am-InGaZnO4 with a surface OH concentration of 6.9 per nm², N atom (in C6H18N3Si; bonded to 2 C and Si; accepting an H bond from O; one of 3 alike) of reacted SiH(NMe2)3 (split into C6H18N3Si (on O) and H (on Ga)), at a coverage of 0.86/nm² by PBEsol ΔSCF on r2SCAN+rVV10 geometries (remark: its lab check passed, but had no case like this; one small patch, and a learned potential made the glass; the surface is metastable, as it has a lower form; other products may be lower) → N 1s binding energy (referenced to the vacuum level of the adsorbate-free surface, calibrated to one measured line) 403.65 eV
monoclinic GaAl7N8 (Cm, #8), point defect Pt_Al, atomically ordered alloy, substitution at the 2a Wyckoff site, 4 neighbouring N atoms, average site–N distance 1.90 Å by r2SCAN with HSE06 band edges → lowest stable net charge -3 e
amorphous In-Zn oxide (In:Zn = 2:1), Zn atom (neighbours O at 1.86, 1.99, 2.00 and 2.03 Å; H at 1.80 Å; nearest metal Zn at 3.00 Å; 1.8 Å from the defect) at an O vacancy holding two H (charge +1; as two H on metals; the missing O was bonded to 3 In and 1 Zn; nearest metals In at 2.2 Å, In at 2.2 Å, In at 2.5 Å, Zn at 2.6 Å and In at 3.3 Å) by r2SCAN meta-GGA (remark: a learned potential made the glass; the structure isn't a minimum in HSE06; this form is never the stable one in HSE06) → s-channel spin population in the atom's projector augmented-wave sphere -0.014 electrons, p-orbital spin population in the atom's PAW sphere -0.007 electrons, spin-up minus spin-down d occupation in the atom's PAW sphere 0.095 electrons
gaseous Ir(MeCp)(CO), name: carbonyl(methylcyclopentadienyl)iridium by ωB97M-V//ωB97X-D3(BJ) (remark: a ground state's spin is unsure) → ΔE for cation relaxation from the neutral equilibrium structure -0.34 eV, negative-ion energy change on relaxing from the neutral's geometry -0.25 eV
HF2⁻-mediated Si–Sn bond scission in the SiGeSn model cluster SiH3-SnH3 in water, associative pathway, 3 additional explicit waters, etchant concentration 1 mol/L by DLPNO-CCSD(T)/CBS//B3LYP-D4 plus ωB97M-V/SMD solvation (remark: this method missed its lab check) → Δ‡G at 25 °C (greatest increase from the reactants or any preceding local minimum) 65.2 kJ/mol, per-bond log10 TST rate (rate in s⁻¹) for 1 M etchant at T = 25 °C 1.4
wurtzite AlN with silicon substituted on 6.25% of cation sites and a compensating cation-vacancy concentration of 2.08% of cation sites, (0001) thin film under -3% biaxial strain, one quasirandom Al44Si3N48 supercell by DFT-LDA (remark: the same calculation in HSE06 missed its lab check) → calculated band-gap energy (counting any defect levels) 2.88 eV
CF2 adsorbed on hydroxylated monoclinic HfO2(-111), with 2.3 terminal OH, 2.3 bridging OH and 2.3 H2O per nm², coverage 0.76 per nm², reacted: split into CF (on O) and F (on Hf), 1 C-F bond opened by r2SCAN+rVV10 (remark: not checked against measurements; other products may be lower) → reactive adsorption energy from the gas (negative if exothermic) -2.27 eV
amorphous multicomponent oxide with In, Ga and Zn cations in a mole ratio of 4:2:3, Ga atom (bonded to 4 O; 3.19 Å from the defect) at interstitial H (charge -1; as H on metal; nearest metals Zn at 1.7 Å, Zn at 1.8 Å, In at 2.4 Å, In at 3.2 Å and Ga at 3.2 Å) by r2SCAN meta-GGA (remark: such values missed their lab check; a learned potential made the glass; usually not the lowest form at this charge; includes a lasting rearrangement of the glass) → C_Q (e²qQ/h) of ⁷¹Ga -12.3 MHz, EFG tensor asymmetry 0.72
amorphous multicomponent oxide with In, Ga and Zn cations in a mole ratio of 3:1:2, In atom (bonded to 6 O; 3.46 Å from the defect) at interstitial H (charge -1; as H on metal; nearest metals Zn at 1.8 Å, In at 1.9 Å, Zn at 2.5 Å, In at 2.7 Å and Ga at 3.3 Å) by HSE06 on r2SCAN geometries (remark: such values missed their lab check, which had only other elements; a learned potential made the glass; usually not the lowest form at this charge; includes a lasting rearrangement of the glass; the sign means little, as η is near 1) → indium-115 quadrupolar coupling C_Q -198 MHz
cubic diamond (C), point defect H_C, 1×10²⁰ cm⁻³ defects in the +1 charge state, H displaced from the lattice site on relaxation, without phonon–carrier scattering by HSE06 (partly with r2SCAN force constants) + T-matrix and Boltzmann transport (remark: the same calculation in r2SCAN missed its lab check on dopants that give free carriers; from a small supercell, whose images affect the defect strongly) → mean phonon relaxation rate due to defect scattering at 4 THz 0.58 ns⁻¹, mean phonon relaxation rate due to defect scattering at 6 THz 3.3 ns⁻¹, mean phonon relaxation rate due to defect scattering at 8 THz 12 ns⁻¹, mean phonon relaxation rate due to defect scattering at 12 THz 120 ns⁻¹, mean phonon relaxation rate due to defect scattering at 16 THz 190 ns⁻¹, mean phonon relaxation rate due to defect scattering at 24 THz 130 ns⁻¹
Ge-Sn bond oxidation in GeSn (modeled as a GeH2(OH)-SnH3 cluster) by peracetic acid (PAA) in aqueous solution, 3 additional explicit water molecules, 1 M etchant, single-step oxidation by ωB97M-V/C-PCM//B3LYP-D4 (remark: this method missed its lab check; B3LYP-D4 and ωB97M-V disagree, so the saddle may be misplaced; probably too high, as this functional overestimates saddles with a long O-O bond) → Δ‡G at 25 °C (greatest increase from the reactants or any preceding local minimum) 126.2 kJ/mol, per-bond log10 TST rate (rate in s⁻¹) for 1 M etchant at T = 25 °C -9.3
amorphous In-Ga-Zn oxide (In:Ga:Zn = 1:1:2), In atom (neighbours O at 2.09, 2.11, 2.17, 2.20 and 2.23 Å; nearest metal In at 3.06 Å; 4.45 Å from the defect) at an O vacancy (charge +1; the missing O was bonded to 2 In and 2 Zn; nearest metals Zn at 2.0 Å, In at 2.1 Å, In at 2.3 Å, Zn at 2.5 Å and In at 3.2 Å) by r2SCAN meta-GGA (remark: not checked against measurements; a learned potential made the glass; this method's Ga and In couplings were 30 to 70% too small in two measured radicals; the isotropic part lacks core polarization; this form is never the stable one in HSE06) → isotropic ¹¹⁵In HFCC 158 MHz, principal value of A(¹¹⁵In) with the smallest magnitude 155 MHz, principal ¹¹⁵In hyperfine coupling constant of intermediate magnitude 156 MHz, ¹¹⁵In hyperfine coupling tensor principal component (largest in magnitude) 163 MHz
titanium on the zinc site with added hydrogen near the interface of a-Al2O3 on a-InGaZn4O7, z = 2.3 Å into amorphous InGaZn4O7, with z = 0 at interface 1 by HSE06 hybrid DFT (remark: one site in one model; includes a wider rearrangement of the stack; not checked against measurements) → H binding energy relative to interstitial H 6.9 Å into a-InGaZn4O7, positive if bound, EF at the VBM of a-InGaZn4O7 -0.70 eV, EB, positive when bound, relative to interstitial H 6.9 Å deep in amorphous InGaZn4O7, EF at the centre of the amorphous InGaZn4O7 gap -0.70 eV, binding energy of H relative to interstitial H at 6.9 Å into the amorphous InGaZn4O7, positive for bound, EF at the a-InGaZn4O7 CBM -0.70 eV
bcc tungsten (001) junction containing 8.3 chlorine atoms per square nanometre at the interface, from bottom to top, no twist between close-packed directions by r2SCAN + Landauer transport (remark: this method missed its lab check on sharp joins of pure metals; an idealized interface; it has moments that may be an artifact) → specific resistance 1.88 fΩ m², average reflection probability R 62.4 %, Landauer conductance per unit area 0.3327 ×10¹⁵ S/m²
gas-phase reaction AlCl3 + HF → AlFCl2 + HCl by PBE0-D3(BJ) (remark: not checked against measurements; the saddle lies below the separated products; the reactants first form a complex; the barrier from the reactants' complex may be much higher) → enthalpy of activation, ΔH‡, at T = 298 K for a single step, with separated reactants as the zero of enthalpy -44.9 kJ/mol, entropy of activation at 298 K and 1 bar (elementary step, from separated reactants) -134 J/(mol K)
the reactant complex of the gas-phase insertion SiCl(CH3)3 + SiH2 → CH3SiH2SiCl(CH3)CH3, singlet by PW6B95-D3(BJ)//ωB97X-D3(BJ) (remark: not checked against measurements) → relative enthalpy at 298 K (vs. separated reactants) -51.0 kJ/mol
reaction CHClBr(g) + e⁻ → CHBr⁻(g) + Cl(g) by CCSD(T)//ωB97X-D3(BJ) (remark: not checked against measurements) → Eth (thermochemical, 0 K) 2.11 eV
ZnO, vanadium incorporated on the Zn sublattice, net charge +3 e by r2SCAN meta-GGA → on-site spring constant k_min of vanadium in the most compliant direction 42.8 eV/Å², middle eigenvalue of the on-site force-constant matrix of V 45.0 eV/Å², on-site IFC of V (stiffest axis) 45.0 eV/Å²
lanthanum-doped monoclinic ZrO2 (P21/c) with a dopant cation fraction of 6.25%, compensating oxygen vacancies at a site fraction of 1.56% and the dopants filling neighboring cation planes one by one along the polar phase's c direction, no applied stress or strain, modeled with a Zr30La2O63 cell by r2SCAN meta-GGA (remark: not checked against measurements) → smallest pseudocubic lattice constant 5.198 Å, intermediate pseudocubic lattice parameter 5.255 Å, maximum pseudocubic lattice parameter 5.359 Å
Mg_Ni defect 1.7 Å beneath the Ni/Si-terminated (111) surface of NiSi, lattice parameters b < a < c, Mg moves off the lattice site on relaxation by rev-vdW-DF2 (remark: a host atom moved far off its site; metastable, as a structure with a displaced host atom lies lower) → z(Mg) − z(top atoms of clean surface) -0.75 Å, Mg displacement from the ideal lattice site 1.14 Å, shortest d(Mg–Ni) 2.41 Å, shortest d(Mg–Si) 2.65 Å, q_Bader(Mg) 1.48 e, maximum host-atom displacement Δr_max 1.44 Å
Cd adatom on free-standing bicrystalline graphene with a pentagon-heptagon tilt boundary, θ = 21.8°, adsorption configuration, supercell of 96 atoms excluding the adatom by r2SCAN+rVV10 → work function on the adatom side of the sheet 4.49 eV
isolated Ag adatom at a close-packed step edge of Mo(110) by GGA-PBEsol (remark: the same calculation in r2SCAN+rVV10 missed its lab check on barriers) → diffusion barrier for hops on the terrace above the step 0.179 eV, Ed for hopping along the lower side of the step edge 0.224 eV, Ea for step descent by hopping (initial state at the upper step edge) 0.457 eV, ES barrier for descent by hopping, E_saddle(step) − E_saddle(terrace) 0.343 eV
clean Ir(111) surface, intact adsorbed Sn(NMe2)4, at a coverage of 0.98/nm² by r2SCAN on r2SCAN+rVV10 geometries (remark: partly dissociated, with a bond stretched by over 18%; at best metastable, as a reacted form is lower) → adsorbate-modified work function 4.24 eV
crystalline InGaZnO4 (R3m) at a substitutional Nb doping level of 3.1×10²¹/cm³ (In-site fraction 25%), crystal with Ga and Zn in separate layers, periodic array of neutral dopants, at the undoped r2SCAN lattice, site symmetry 3m, no spin-orbit coupling by r2SCAN meta-GGA (remark: not checked against measurements; another form is close in energy, and other methods may prefer it; the band is ill-defined, so it's taken as rigid; dopant states pin the Fermi level, so the carrier count is an estimate) → EF − EC 1.300 eV